Computed values

## tetragonal La-Mg-Zn compound LaMg$_{2}$Zn$_{4}$ in I4/mmm
DFT-r2SCAN results
mean Bader charge (La): 1.35 e
mean Bader charge (Mg): 1.49 e
mean Bader charge (Zn): -1.08 e

## orthorhombic barium iridium germanide (BaIr$_{2}$Ge$_{2}$) in Fddd
DFT-r2SCAN results
mean Bader charge (Ba): 1.34 e
mean Bader charge (Ir): -0.92 e
mean Bader charge (Ge): 0.25 e

## tetragonal lutetium iron boride (LuFe$_{2}$B$_{2}$) in I4/mmm
DFT-r2SCAN results
mean Bader charge (Lu): 1.67 e
mean Bader charge (Fe): 0.10 e
mean Bader charge (B): -0.94 e

## tetragonal Ba-Ni-Ga compound BaNiGa$_{6}$ in P4/mmm
DFT-r2SCAN results
mean Bader charge (Ba): 1.15 e
mean Bader charge (Ni): -0.54 e
mean Bader charge (Ga): -0.10 e

## TaTeO5 in P1
DFT-r2SCAN results
mean Bader charge (Ta): 3.03 e
mean Bader charge (Te): 3.05 e
mean Bader charge (O): -1.22 e

## monoclinic Sr-Mg-Al compound SrMgAl in C2/m
DFT-r2SCAN results
mean Bader charge (Sr): 1.27 e
mean Bader charge (Mg): 0.70 e
mean Bader charge (Al): -1.97 e

## triclinic potassium cerium copper chloride (KCeCu$_{2}$Cl$_{8}$) in P$\bar{1}$
r2SCAN+U results
mean Bader charge (K): 0.89 e
mean Bader charge (Ce): 2.23 e
mean Bader charge (Cu): 0.87 e
mean Bader charge (Cl): -0.61 e

## tetragonal Co-Rh-Ir compound CoRh$_{4}$Ir$_{5}$ in P4/mmm
DFT-r2SCAN results
mean Bader charge (Co): 0.47 e
mean Bader charge (Rh): 0.11 e
mean Bader charge (Ir): -0.18 e